HfTiO4 in I41md (+3.6% uniaxial strain along [001]) was studied in DFT-PBEsol (remark: without LO-TO splitting), where its ω_max(Γ) equals 795 cm^-1.